Calculated properties

At the HSE06 hybrid DFT level, vacancy-compensated Pb-doped Pca2₁ Hf<sub>0.5</sub>Zr<sub>0.5</sub>O<sub>2</sub>, Pb on 6.25% of cation sites and vacancies on 3.12% of O sites (0 GPa, Hf<sub>15</sub>Zr<sub>15</sub>Pb<sub>2</sub>O<sub>62</sub> quasirandom supercell, single configuration, single domain, 1-axis on the long axis, 3-axis on the polarization vector as defined from cubic fluorite) (remark: not checked against measurements) shows a piezoelectric constant d33 of -1.2 pm/V, a piezoelectric constant d31 of -4.4 pm/V, a piezoelectric constant d32 of -3.0 pm/V, a piezoelectric constant d15 of -4.2 pm/V, a piezoelectric constant d24 of 6.1 pm/V and a piezoelectric constant d33,f of a clamped film (along c) of -3.28 pm/V.

According to DFT (PBEsol), polar orthorhombic (Pca21) HfO2 with La on 12.5% of the cation sites and compensating vacancies on 3.12% of the O sites (stress-free, one quasi-random Hf28La4O62 cell, single domain, axis 1 the long one and 3 along the polarization as counted from fluorite) (remark: not checked against measurements) has a piezoelectric constant d33 of 1.2 pm/V, a piezoelectric constant d31 of -2.6 pm/V, a piezoelectric constant d32 of -2.7 pm/V, a piezoelectric constant d15 of -0.9 pm/V, a piezoelectric constant d24 of 9.9 pm/V and a piezoelectric constant d33,f of a clamped film (along c) of -0.62 pm/V.

At the DFT (PBEsol) level, aluminum- and cerium-doped Pca2_1 HfO<sub>2</sub> with the two dopants on 6.25% and 3.12% of the cation sites respectively and 1.56% of the O sites vacant for charge compensation (0 GPa, Hf<sub>29</sub>Al<sub>2</sub>CeO<sub>63</sub> quasirandom supercell, single configuration, single domain, 1-axis on the long axis, 3-axis on the polarization vector as defined from cubic fluorite) (remark: not checked against measurements) shows a piezoelectric constant d33 of -2.9 pm/V, a piezoelectric constant d31 of -2.2 pm/V, a piezoelectric constant d32 of -2.1 pm/V, a piezoelectric constant d15 of -1.6 pm/V, a piezoelectric constant d24 of 9.9 pm/V and a piezoelectric constant d33,f of a clamped film (along c) of -4.27 pm/V.

At the DFT (PBEsol) level, polar orthorhombic (Pca21) ZrO2 with Gd on 3.12% of the cation sites, Sc on 3.12% of the cation sites and compensating vacancies on 1.56% of the O sites (stress-free, one quasi-random Zr30GdScO63 cell, single domain, axis 1 the long one and 3 along the polarization as counted from fluorite) (remark: not checked against measurements) shows a piezoelectric constant d33 of -2.4 pm/V, a piezoelectric constant d31 of -1.7 pm/V, a piezoelectric constant d32 of -2.8 pm/V, a piezoelectric constant d15 of -2.7 pm/V, a piezoelectric constant d24 of 10.3 pm/V and a piezoelectric constant d33,f of a clamped film (along c) of -3.88 pm/V.

At the DFT (PBEsol) level, cation-substituted wurtzite AlN with 12.5 Mg and 12.5 Zr atoms per 100 cation sites and the dopants filling neighboring c-plane layers one at a time (fully relaxed Al<sub>36</sub>Mg<sub>6</sub>Zr<sub>6</sub>N<sub>48</sub> supercell, single-domain) (remark: the same calculation in r2SCAN+rVV10 missed its lab check) shows a piezoelectric constant d33 of 7.1 pm/V, a piezoelectric constant d31 of -3.0 pm/V, a piezoelectric constant d15 of -7.0 pm/V and a piezoelectric constant d33,f of a clamped film (along c) of 4.79 pm/V.

At the DFT (PBEsol) level, polar orthorhombic (Pca21) Hf0.5Zr0.5O2 with Sn on 6.25% of the cation sites and uncompensated vacancies on 3.12% of the O sites (stress-free, one quasi-random Hf15Zr15Sn2O62 cell, single domain, axis 1 the long one and 3 along the polarization as counted from fluorite) (remark: not checked against measurements) shows a piezoelectric constant d33 of -1.6 pm/V, a piezoelectric constant d31 of -3.2 pm/V, a piezoelectric constant d32 of -3.4 pm/V, a piezoelectric constant d15 of -3.9 pm/V, a piezoelectric constant d24 of 8.6 pm/V and a piezoelectric constant d33,f of a clamped film (along c) of -3.64 pm/V.

According to HSE06 hybrid DFT, Pca2_1 ZrO<sub>2</sub> with 12.5 cat.% Y clustered on adjacent cation sites and compensating V_O on 3.12% of O sites (at zero stress, Zr<sub>28</sub>Y<sub>4</sub>O<sub>62</sub> supercell without domain walls, tensor axes: 1 long axis, 3 along P (P = 0 in fluorite)) (remark: not checked against measurements; the polar phase is strongly distorted) has a piezoelectric constant d33 of 1.2 pm/V, a piezoelectric constant d31 of -1.5 pm/V, a piezoelectric constant d32 of -2.4 pm/V, a piezoelectric constant d15 of 1.5 pm/V, a piezoelectric constant d24 of 11.4 pm/V and a piezoelectric constant d33,f of a clamped film (along c) of 0.05 pm/V.

According to DFT (PBEsol), wurtzite GaN with Mg on 8.33% of the cation sites and O on 8.33% of the anion sites (stress-free, one quasi-random Ga44Mg4N44O4 cell, single domain) (remark: the same calculation in r2SCAN+rVV10 missed its lab check) has a piezoelectric constant d33 of 3.4 pm/V, a piezoelectric constant d31 of -1.7 pm/V, a piezoelectric constant d15 of -3.7 pm/V and a piezoelectric constant d33,f of a clamped film (along c) of 2.43 pm/V.